Within HSE06 on r2SCAN geometries, an In atom (bonded to 5 O; 3.94 Å from the defect) at interstitial H (charge +1; as a hydroxyl; nearest metals Ga at 2.4 Å, Ga at 2.6 Å, Zn at 2.6 Å, Zn at 2.9 Å and Ga at 3.0 Å) in a-InGaZnO₄ at a low density of 5.53 g/cm³ (remark: such values missed their lab check, which had only other elements; a learned potential made the glass) is found to have an indium-115 quadrupolar coupling C_Q of 232 MHz.